{"formula": "Bi2 Cr1 Ti4", "sg": "I4/mcm", "xc": "r²SCAN", "total magnetic moment per atom [Bohr magnetons per atom]": 0.03}